Computed values

Calculations on La8Co3Ru [Cm] with r²SCAN yield a shear elastic modulus of 14.8 GPa, a modulus of elasticity of 38.3 GPa, a Poisson ratio of 0.29, a mass density of 5.84 g/cc, a B of 30.4 GPa and a universal elastic anisotropy index of 0.04.

Calculations on tetragonal Rh2CoMg [No. 123] with r²SCAN yield a shear elastic modulus of 82.8 GPa, a modulus of elasticity of 212 GPa, a Poisson ratio of 0.28, a mass density of 8.60 g/cc, a B of 159 GPa and a universal elastic anisotropy index of 0.40.

Calculations on orthorhombic GaInCuZr [No. 47] with r²SCAN yield a shear elastic modulus of 64.2 GPa, a modulus of elasticity of 161 GPa, a Poisson ratio of 0.26, a mass density of 7.97 g/cc, a B of 111 GPa and a universal elastic anisotropy index of 0.13.

Calculations on beta-TiNaP2O7 with r²SCAN+U yield a shear elastic modulus of 36.9 GPa, a modulus of elasticity of 94.6 GPa, a Poisson ratio of 0.28, a mass density of 3.05 g/cc, a B of 68.7 GPa and a universal elastic anisotropy index of 0.81.